First-principles data

amorphous In-Zn-O with In:Zn = 1:5, Zn atom (bonded to 4 O; 2.31 Å from the defect) at interstitial H (charge +1; as a hydroxyl; nearest metals Zn at 2.3 Å, Zn at 2.3 Å, Zn at 2.6 Å, Zn at 2.6 Å and Zn at 2.7 Å) by DFT (r2SCAN) (remark: not checked against measurements; a learned potential made the glass; without the cell's charged background, about 0.2 eV higher per unit of positive charge; with the core hole its sign may differ) -> initial-state ΔBE(Zn 1s) vs. the Zn mean in the defect-free film 0.04 eV, Zn 1s binding energy shift in the initial-state approximation, relative to the same atom without the defect 0.14 eV
amorphous In-Zn oxide (In:Zn = 1:3), Zn atom (bonded to 4 O; 3.82 Å from the defect) at an O vacancy (charge +2; the missing O was bonded to 1 In and 2 Zn; nearest metals Zn at 2.2 Å, In at 2.2 Å, Zn at 2.2 Å, Zn at 2.5 Å and Zn at 2.8 Å) by DFT (r2SCAN) (remark: not checked against measurements; a learned potential made the glass; without the cell's charged background, about 0.2 eV higher per unit of positive charge; with the core hole its sign may differ) -> initial-state ΔBE(Zn 1s) vs. the Zn mean in the defect-free film -0.34 eV, Zn 1s binding energy shift in the initial-state approximation, relative to the same atom without the defect -0.02 eV
In-Ga-Zn oxide (amorphous, 2:1:3 metal atomic ratio), Zn atom (bonded to 4 O; 3.97 Å from the defect) at interstitial H (charge +1; as a hydroxyl; nearest metals Zn at 2.4 Å, In at 2.7 Å, In at 2.7 Å, Zn at 2.9 Å and Zn at 3.0 Å) by DFT (r2SCAN) (remark: not checked against measurements; a learned potential made the glass; without the cell's charged background, about 0.2 eV higher per unit of positive charge; with the core hole its sign may differ) -> initial-state ΔBE(Zn 1s) vs. the Zn mean in the defect-free film -0.42 eV, Zn 1s binding energy shift in the initial-state approximation, relative to the same atom without the defect 0.12 eV
amorphous In-Zn-O with In:Zn = 1:2, Zn atom (bonded to 4 O; 3.79 Å from the defect) at an O vacancy holding one H (charge +1; as H on metal; the missing O was bonded to 3 In and 2 Zn; nearest metals Zn at 1.9 Å, In at 2.1 Å, In at 2.5 Å, In at 2.7 Å and Zn at 2.7 Å) by DFT (r2SCAN) (remark: not checked against measurements; a learned potential made the glass; without the cell's charged background, about 0.2 eV higher per unit of positive charge; with the core hole its sign may differ) -> initial-state ΔBE(Zn 1s) vs. the Zn mean in the defect-free film -0.26 eV, Zn 1s binding energy shift in the initial-state approximation, relative to the same atom without the defect -0.07 eV
amorphous Ga-Zn-O with Ga:Zn = 1:5, Zn atom (bonded to 4 O; 3.69 Å from the defect) at interstitial H (charge +1; as a hydroxyl; nearest metals Zn at 2.4 Å, Zn at 2.5 Å, Zn at 2.6 Å, Zn at 2.6 Å and Ga at 2.8 Å) by DFT (r2SCAN) (remark: not checked against measurements; a learned potential made the glass; without the cell's charged background, about 0.2 eV higher per unit of positive charge; with the core hole its sign may differ) -> initial-state ΔBE(Zn 1s) vs. the Zn mean in the defect-free film -0.07 eV, Zn 1s binding energy shift in the initial-state approximation, relative to the same atom without the defect -0.22 eV
In-Ga-Zn oxide (amorphous, 1:3:6 metal atomic ratio), Zn atom (bonded to 4 O; 2.95 Å from the defect) at an O vacancy holding two H (charge 0; as two H on metals; the missing O was bonded to 3 In and 1 Zn; nearest metals Zn at 2.3 Å, In at 2.3 Å, In at 2.4 Å, In at 2.5 Å and In at 3.0 Å) by DFT (r2SCAN) (remark: not checked against measurements; a learned potential made the glass; with the core hole its sign may differ) -> initial-state ΔBE(Zn 1s) vs. the Zn mean in the defect-free film 0.15 eV, Zn 1s binding energy shift in the initial-state approximation, relative to the same atom without the defect 0.01 eV
amorphous Ga-Zn oxide (Ga:Zn = 1:2), Zn atom (bonded to 4 O; 3.43 Å from the defect) at an O vacancy holding one H (charge -1; as H on metal; the missing O was bonded to 1 Ga and 3 Zn; nearest metals Zn at 1.3 Å, Ga at 1.7 Å, Zn at 2.0 Å, Zn at 2.1 Å and Zn at 3.2 Å) by DFT (r2SCAN) (remark: not checked against measurements; a learned potential made the glass; it may ionize in a larger cell; metals trap two of the electrons, and in HSE06 such forms are almost never as stable as charge +1; without the cell's charged background, about 0.2 eV higher per unit of positive charge; with the core hole its sign may differ) -> initial-state ΔBE(Zn 1s) vs. the Zn mean in the defect-free film -0.54 eV, Zn 1s binding energy shift in the initial-state approximation, relative to the same atom without the defect -0.40 eV